formula	symmetry	system	functional	remark	substitutional energy [eV]
monoclinic As2Se3	P21/c	Hg substituting for As (site 1 of 2), 1 in 16	DFT-LDA	doubtful: it includes the strain energy of another functional's geometry	0.82
TaNb	Fd-3m, No. 227	niobium-site hafnium, sublattice concentration 1/16	rev-vdW-DF2	doubtful: it includes the strain energy of another functional's geometry	0.23
In5Ga3TeSe7	P3m1	Hg substituting for In (site 5 of 5), 1 in 15	vdW-DF3-opt2	doubtful: it includes the strain energy of another functional's geometry	1.15
D019 WIr3	P6_3/mmc, No. 194	tungsten-site ruthenium, sublattice concentration 1/6	r2SCAN meta-GGA	-	1.67
K2BaPtO4	I-4m2, No. 119	platinum-site bismuth, sublattice concentration 1/4	LAK	doubtful: it includes the strain energy of another functional's geometry	0.38
Si4Ge3Sn	C2, No. 5	tin-site lead, sublattice concentration 1/6	DFT-LDA	-	0.84
In4Al3Sb7	Cm, No. 8	antimony-site bismuth (site 5 of 7), sublattice concentration 1/21	r2SCAN+SOC	doubtful: it includes the strain energy of another functional's geometry	0.49
Sr2Pt3NiAl4	C222, No. 21	strontium-site potassium, sublattice concentration 1/6	HSE06 hybrid DFT	-	1.93
PbCd3S4	Cm, No. 8	sulfur-site selenium (next to 3 Cd), sublattice concentration 1/16	SevenNet-l3i5 (machine-learned potential)	-	0.09
hexagonal titanium diboride	-	titanium-site bismuth, sublattice concentration 1/8	LAK	doubtful: it includes the strain energy of another functional's geometry	10.92
Cs2HgSnTe4	I-42m, No. 121	mercury-site indium, sublattice concentration 1/4	DFT (PBEsol)	doubtful	-0.35
Ba4Ru3O10	Cmce	Fe substituting for Ru (site 1 of 2), 1 in 6	HSE06 hybrid DFT	doubtful: it includes the strain energy of another functional's geometry	-0.80
Ru7B3	P63mc	P substituting for B, 1 in 12	MACE-MPA-0 (machine-learned potential)	-	-0.40
MgAg2GeS4	Pmn2_1, No. 31	germanium-site tin, sublattice concentration 1/4	r2SCAN+D3(BJ)	-	-0.07
Cu3AsS4	Pmn2_1, No. 31	arsenic-site platinum, sublattice concentration 1/4	r2SCAN meta-GGA	-	0.49
Ba4Ag2Ga	R-3m, No. 166	silver-site platinum, sublattice concentration 1/8	MACE-MPA-0 (machine-learned potential)	-	-1.11
SrCaSi4	P-3m1	Sc substituting for Ca, 1 in 4	vdW-DF-C09	-	0.41
Nb2WCN2	P-6m2, No. 187	nitrogen-site fluorine, sublattice concentration 1/8	PET-MAD-S 1.6 (machine-learned potential)	-	0.93
K2NiF4-type calcium orthosilicate	-	calcium-site platinum, sublattice concentration 1/10	MS0	doubtful: it includes the strain energy of another functional's geometry	9.31
CaS2O6	-	calcium-site scandium in a sheet, sublattice concentration 1/4	DFT-LDA	doubtful: it includes the strain energy of another functional's geometry	2.28
NaBa3Ru2O9	P-3m1	Cs substituting for Ba (site 1 of 2), 1 in 6	PET-OMAD-S (machine-learned potential)	-	3.90
cubic perovskite strontium ferrate(IV)	Pm-3m, No. 221	iron-site aluminum, sublattice concentration 1/8	DFT-LDA	doubtful: it includes the strain energy of another functional's geometry	-4.02
IrCo6Ni5	Cmmm, No. 65	cobalt-site palladium (next to 4 Co, 2 Ir and 6 Ni), sublattice concentration 1/18	r2SCAN+rVV10	doubtful: it includes the strain energy of another functional's geometry	0.31
Nb3Bi	Pm-3n	Al substituting for Bi, 1 in 8	BEEF-vdW	doubtful: it includes the strain energy of another functional's geometry	-0.89